DFT results

| Crystal | Symmetry | Functional | Result |
|---|---|---|---|
| TlICl5 | C2/c | r2SCAN+rVV10 | plasma frequency ωp 2.18 eV; r.m.s. Fermi speed 7.56 ×10⁵ m/s; figure of merit ρ0λ 78.2 ×10⁻¹⁶ Ω m²; lowest free-carrier plasma energy 0.13 eV; max. plasma freq. 3.77 eV; ρ0λ along the best axis 26.3 ×10⁻¹⁶ Ω m² |
| orthorhombic Au₅Sr₂Ge₃ | Ibam, orthorhombic | r2SCAN meta-GGA | plasma frequency ωp 3.17 eV; r.m.s. Fermi speed 5.06 ×10⁵ m/s; figure of merit ρ0λ 26.5 ×10⁻¹⁶ Ω m²; lowest free-carrier plasma energy 2.89 eV; max. plasma freq. 3.58 eV; ρ0λ along the best axis 20.4 ×10⁻¹⁶ Ω m² |
| tetragonal Ni₅Ca₂C₃ | P4/mbm, tetragonal | r2SCAN meta-GGA | plasma frequency ωp 3.03 eV; r.m.s. Fermi speed 2.73 ×10⁵ m/s; figure of merit ρ0λ 15.7 ×10⁻¹⁶ Ω m²; lowest free-carrier plasma energy 2.94 eV; max. plasma freq. 3.20 eV; ρ0λ along the best axis 12.9 ×10⁻¹⁶ Ω m² |
| La3Y2Se6 | R-3m | r2SCAN+rVV10 | plasma frequency ωp 2.94 eV; r.m.s. Fermi speed 5.14 ×10⁵ m/s; figure of merit ρ0λ 31.3 ×10⁻¹⁶ Ω m²; lowest free-carrier plasma energy 0.29 eV; max. plasma freq. 3.60 eV; ρ0λ along the best axis 21.0 ×10⁻¹⁶ Ω m² |
| tetragonal Ga₂Rh₅Ti | I4/mmm, tetragonal | r2SCAN meta-GGA | plasma frequency ωp 3.04 eV; r.m.s. Fermi speed 2.65 ×10⁵ m/s; figure of merit ρ0λ 17.3 ×10⁻¹⁶ Ω m²; lowest free-carrier plasma energy 2.46 eV; max. plasma freq. 3.29 eV; ρ0λ along the best axis 14.8 ×10⁻¹⁶ Ω m² |
| tetragonal SnAlAg₄ | P4/mmm, tetragonal | r2SCAN meta-GGA | plasma frequency ωp 6.13 eV; r.m.s. Fermi speed 11.2 ×10⁵ m/s; figure of merit ρ0λ 15.6 ×10⁻¹⁶ Ω m²; lowest free-carrier plasma energy 4.92 eV; max. plasma freq. 6.65 eV; ρ0λ along the best axis 13.5 ×10⁻¹⁶ Ω m² |
| ZrZn22 | Fd-3m | r2SCAN meta-GGA | plasma frequency ωp 3.60 eV; r.m.s. Fermi speed 6.32 ×10⁵ m/s; figure of merit ρ0λ 26.4 ×10⁻¹⁶ Ω m² |
| orthorhombic In₈Zn₃Ba₃ | Immm, orthorhombic | r2SCAN meta-GGA | plasma frequency ωp 3.18 eV; r.m.s. Fermi speed 6.17 ×10⁵ m/s; figure of merit ρ0λ 31.8 ×10⁻¹⁶ Ω m²; lowest free-carrier plasma energy 3.08 eV; max. plasma freq. 3.35 eV; ρ0λ along the best axis 27.3 ×10⁻¹⁶ Ω m² |
| tetragonal Zn₄Au₄Mg₅ | I4/m, tetragonal | r2SCAN meta-GGA | plasma frequency ωp 5.57 eV; r.m.s. Fermi speed 8.96 ×10⁵ m/s; figure of merit ρ0λ 15.3 ×10⁻¹⁶ Ω m²; lowest free-carrier plasma energy 4.98 eV; max. plasma freq. 6.59 eV; ρ0λ along the best axis 11.4 ×10⁻¹⁶ Ω m² |
| half-Heusler PdMnTe | - | r2SCAN meta-GGA | plasma frequency ωp 0.40 eV; r.m.s. Fermi speed 2.62 ×10⁵ m/s; figure of merit ρ0λ 872 ×10⁻¹⁶ Ω m² |
| Y2Ag4Al3 | Fmmm | r2SCAN meta-GGA | plasma frequency ωp 4.29 eV; r.m.s. Fermi speed 6.38 ×10⁵ m/s; figure of merit ρ0λ 18.1 ×10⁻¹⁶ Ω m²; lowest free-carrier plasma energy 3.70 eV; max. plasma freq. 4.56 eV; ρ0λ along the best axis 16.2 ×10⁻¹⁶ Ω m² |
| orthorhombic In₃Hf₂ | Fdd2, orthorhombic | r2SCAN meta-GGA | plasma frequency ωp 3.21 eV; r.m.s. Fermi speed 4.57 ×10⁵ m/s; figure of merit ρ0λ 23.4 ×10⁻¹⁶ Ω m²; lowest free-carrier plasma energy 2.76 eV; max. plasma freq. 3.84 eV; ρ0λ along the best axis 17.3 ×10⁻¹⁶ Ω m² |